First-principles data

Q: What does rev-vdW-DF2//r2SCAN+rVV10 give for tetrakis(ethylmethylamido)hafnium adsorbed on a full inhibitor layer of acetic acid (bound by AcOH → C2H3O2* + ½ H2; 7.6 per nm²), less one molecule per cell, on bare Ru(0001) surface (1.57 nm² surface unit cell) (remark: not checked against measurements)?
A: The molecular ΔE_ads (negative for binding) is -0.60 eV.

Task: estimate the LDA on r2SCAN+rVV10 geometries result for a free-standing (111) film of 5 cation layers cut from cubic P-43m ZrO2 (with 2 × (O replaced by NH) on each face per 45 Å² cell) (remark: not checked against measurements; the film left that phase as it relaxed, and what it became depends on the search; the bare film was held to its symmetry).
Answer: ΔE per O → NH substitution vs. the bare slab (NH₃ in, H₂O out, negative if favorable) 0.943 eV

Q: What does ωB97X-D3(BJ) give for the vapor-phase oxidative addition (OA) step Ni(PF₃)₃ + HI → NiHI(PF₃)₃?
A: The entropy of the singlet transition state for step 2 of 2 relative to the separated reactants at 298 K and 1 bar is -152.3 J/(mol K) and the ΔZPE‡ relative to separated reactants (singlet path, step 2 of 2) is 4.4 kJ mol⁻¹.

Task: estimate the DFT (r2SCAN) result for an In atom (neighbours O at 2.02, 2.08, 2.12, 2.20 and 2.24 Å; nearest metal In at 3.22 Å; 2.21 Å from the defect) at an O vacancy (charge +2; the missing O was bonded to 3 In; nearest metals In at 2.2 Å, In at 2.4 Å, In at 2.6 Å, In at 3.2 Å and In at 3.6 Å) in amorphous In2O3 (remark: not checked against measurements; a learned potential made the glass; without the cell's charged background, about 0.2 eV higher per unit of positive charge; with the core hole its sign may differ).
Answer: initial-state ΔBE(In 1s) vs. the In mean in the defect-free film 0.21 eV and initial-state In 1s core-level binding energy shift relative to the same atom in the defect-free structure 0.63 eV

Q: What does r2SCAN+rVV10 give for wurtzite-type GaN with scandium substituted on 16.7% of the cation sites ((0001)-oriented film at -2% epitaxial strain, biaxial, one Ga₄₀Sc₈N₄₈ special quasirandom structure, uniform switching through the hexagonal layered (h-BN-type) phase)?
A: The volume per cation at the transition state is 23.10 Å^3, the c/a at the transition state is 1.674 and the calculated energy band gap (at the transition state) is 2.62 eV.

Task: estimate the a mean-field microkinetic model on optB88-vdW//rev-vdW-DF2 (worse than guessing on published processes) result for the thermal ALD process for MoSi₂ with Mo(C₆H₆)₂ as the first precursor and Si₃H₈ as the second reactant on Si-terminated tetragonal MoSi₂(112) (doses: 10 Pa for 2 s then 100 Pa for 10 s, with 5 s purges) (remark: this model missed its lab check; the model has no sink for the precursor's carbon, so any that stays limits growth; saturation is unsure, as dense layers rebuild the surface).
Answer: minimum ALD-window substrate temperature (50–400 °C scanned) 400 °C

Q: What does hybrid DFT (HSE06) give for substitutional As on the Se site in freestanding 1T-PtSe₂ monolayer (remark: a charge is only barely stable)?
A: The q_max (stable charge states) is 1 e and the q_min (stable charge states) is -1 e.

Q: What does DFT (PBEsol) give for Heusler GaTaNi₂ (r2SCAN-relaxed structure) (remark: the lattice has imaginary phonons at 295 K in one or more functionals)?
A: The ρ₀λ product (constant mean free path approximation) is 12.3 ×10⁻¹⁶ Ω m².

Task: estimate the HSE06 on r2SCAN geometries result for an O atom (neighbours In at 2.04 Å (which has 5 O), In at 2.07 Å (3 O), In at 2.13 Å (5 O); 2.86 Å from the defect) at an O vacancy (charge +1; the missing O was bonded to 1 In and 2 Zn; nearest metals In at 1.7 Å, Zn at 2.1 Å, Zn at 2.7 Å, In at 3.6 Å and In at 3.6 Å) in amorphous In-Zn oxide (In:Zn = 5:1) (remark: not checked against measurements; a learned potential made the glass; this form is never the stable one in HSE06).
Answer: ¹⁷O isotropic hfcc -41.4 MHz, principal value of A(¹⁷O) with the smallest magnitude -30.8 MHz, ¹⁷O hyperfine coupling A_yy (intermediate-magnitude principal value) -31.4 MHz and ¹⁷O hyperfine tensor eigenvalue of greatest magnitude -62.1 MHz

Task: estimate the hybrid DFT (HSE06) result for O on S's site in 1T-HfS2 (P-3m1).
Answer: stable dopant charge state q (the only one) 0.00 e

Q: What does DFT (LDA) give for Fe:Hf₀.₅Zr₀.₅O₂ in the antipolar Pbca phase, 18.8 cation% Fe, with compensating V_O on 4.69% of O sites (zero pressure, one Hf₁₃Zr₁₃Fe₆O₆₁ SQS) (remark: not checked against measurements)?
A: The energy referenced to the polar Pca21 structure is -8.8 meV per formula unit.

Task: estimate the DFT (r2SCAN) result for In-doped 3C-SiC (F-43m, 7.6×10²⁰ cm⁻³, 1.56% of Si sites substituted) (periodic dopants in the neutral charge state, lattice vectors of the r2SCAN-relaxed undoped host, spin-orbit effects omitted) (remark: not checked against measurements; its carriers are neither clearly free nor bound).
Answer: doping-induced conduction band edge shift (aligned at the host cores) 0.054 eV, spectral weight P_Km(k) of the conduction band edge state 98 %, In character at the bottom of the conduction band 1.5 % and CBM exchange splitting ΔE_ex (minority − majority) 0.003 eV

Q: What does r2SCAN+rVV10//rev-vdW-DF2 give for the reaction Ti(CH3)2Cp2* → Ti(cyclo[CCHCHCHCH])(CH3)2(Cp)* + H* on Al-terminated Al3Ti(110) precovered with 2.7 CH3CH(CH2)CH3 per nm² (1.87 nm² cell) (remark: the same calculation in rev-vdW-DF2 missed its lab check on clean surfaces' barriers; the program warned about an electronic state; an adsorbed state may be short-lived; it may split as it lands; the barrier may be too high, as the path starts above the reactants' lowest state)?
A: The E_a from the adsorbed reactant is 1.71 eV.

Task: estimate the harmonic transition-state theory on rev-vdW-DF2 result for the conversion of adsorbed CH₃CH₂OH and adsorbed fluorine into adsorbed CH₃CH₂O and adsorbed HF on Rh(111) (remark: this method missed its lab check on barriers; a lower minimum lies just before the saddle).
Answer: common logarithm of the rate constant of the forward reaction in s⁻¹ per site, at 200 °C and unit coverages 13.0, common logarithm of the rate constant of the forward reaction in s⁻¹ per site, at 300 °C and unit coverages 13.1 and common logarithm of the rate constant of the forward reaction in s⁻¹ per site, at 400 °C and unit coverages 13.1

Task: estimate the r2SCAN + Boltzmann transport with a constant mean free path result for Rh₅Ge₃ (Pbam) (r²SCAN meta-GGA geometry, axes labelled b, a, c from longest to shortest) (remark: not checked against measurements).
Answer: transverse ordinary magnetoresistance Δρ/ρ_0 (three-axis mean, B × mean free path = 100 T·nm) 2.8 %, transverse ordinary magnetoresistance Δρ/ρ_0 (three-axis mean, B × mean free path = 1000 T·nm) 59 %, orbital Δρ/ρ (B ∥ I, three-axis average, Bℓ = 100 T nm) 1.2 % and orbital Δρ/ρ (B ∥ I, three-axis average, Bℓ = 1000 T nm) 23 %

Task: estimate the r2SCAN+rVV10 result for a full inhibitor layer of aniline (bound by aniline → C6H6N* + ½ H2) on bare TiN(100) (1.78 nm² cell, 4.5 molecules per nm²) (remark: its electronic state is in doubt).
Answer: largest opening diameter after removal of the most weakly bound molecule 2.0 Å, fraction of the surface shadowed by the molecules' van der Waals spheres 0.92, maximum pinhole diameter 0.9 Å and average layer height above the surface, taken at the molecules' uppermost atoms 6.5 Å